Computed values

According to r2SCAN, LaN2Sr (C2/m) has a ΔHf of -1.1 eV per atom.

At the r2SCAN level, Mg5In5Sn2 (C2/m) shows a mean Bader effective charge QB of Mg of 1.42 e, a mean Bader effective charge QB of In of -0.80 e and a mean Bader effective charge QB of Sn of -1.53 e.

At the r2SCAN level, Ca2H6Os (Fm-3m) shows a cell volume per atom of 10 Å^3/atom.

According to r²SCAN shifted to the HSE06 gap with spin–orbit coupling, AuLuPbS3 (Cmcm) has a theoretical energy difference ΔE (absorption onset minus band gap) of 0.53 eV, an optical absorption edge at 10 μm⁻¹ (direct transitions only) of 2.37 eV, an α_dir(589 nm) of 2.0 per μm and a theoretical maximum power conversion efficiency of a 0.5 μm thick solar cell from direct absorption of 15.9 %.

According to r2SCAN, MnTa2V (P4/mmm) has a magnitude of the V spin magnetic moment with spin-orbit coupling of 0.85 μB and a magnitude of the Mn spin magnetic moment with spin-orbit coupling of 0.40 μB.

At the r2SCAN level, AgV3O8 (C2/m) (remark: elastically unstable) shows a C46 of 26.0 GPa.

At the r2SCAN level, Be2GeCl6 (C2/c) shows an energy separation ΔE to the next valence band of 0.35 eV.

According to HSE06, Br2Cl4Tl2V (C2/m) has a largest absolute integrated magnetization in any V atomic sphere of 0.96 μB.

According to HSE06, GaNb4Te6Se2 (Imm2) has a theoretical minimum direct band gap of 0.69 eV.

According to r2SCAN, La5Rh (C2/m) has a total magnetic moment per atom of 0.0 μ_B/atom.

According to r²SCAN+U, Pu2HCl3 (C2/m) has a Vzz(H) of 0.07 ×10²¹ V/m², a hydrogen electric field gradient (EFG) asymmetry parameter of 0.77, a modulus of the hydrogen nuclear quadrupole coupling e²Qq/h of 0.0047 MHz and a highest ν_NQR(H) of 0.0044 MHz.

According to r2SCAN, CsO8Se2Y (P-3) has a ΔHf of -1.7 eV per atom.

According to r2SCAN, Hf5N6Ti (C2/m) (remark: metallic, and in good metals electrons carry most of the heat) has a ratio of bulk modulus to shear modulus of 1.67, a longitudinal sound velocity of 6.31 km/s, a vt of 3.64 km/s, an average elastic wave velocity vm of 4.04 km/s, a Debye temperature of 536 K and a κph,min of 1.5 W m-1 K-1.

At the r2SCAN level, the 193Ir Mössbauer parameters of Ir3Mg2Ti2 (R-3m) shows a mean IS (vs. metallic Ir) of 1.24 mm/s.

According to r²SCAN+rVV10, C8H20Cl4N2Pb (P21/c) has a pressure derivative of the band gap of -76.4 meV/GPa, a theoretical volumetric deformation potential of the energy gap of 1.19 eV, a theoretical logarithmic volume derivative of the minimum direct bandgap of 1.17 eV and a bulk modulus B of 15.6 GPa.

According to r2SCAN, BiMgRh2 (I4/mmm) has a reflectivity for light of wavelength 450 nm of 56 %, a reflectivity for light of wavelength 550 nm of 53 %, a reflectivity for light of wavelength 633 nm of 57 % and a reflectivity for light of wavelength 650 nm of 57 %.